* ZnCdSe2 (Pmn21): B1WC (remark: doubtful: it includes the strain energy of another functional's geometry) energy of mixing ΔE_mix (reference states: ZnSe and CdSe, both in space group P42/mnm) 20.43 meV atom⁻¹